{"compound": "SrAl2ZrO6", "space_group": "R32", "method": "DFT-PBEsol", "remark": "doubtful", "hole mass (harmonic mean over directions) [m_e]": 1.926}
{"compound": "half-Heusler YPtBi", "system": "-4.5% biaxial strain in the (111) plane", "method": "DFT-PBEsol", "computed band gap [eV]": 0.0}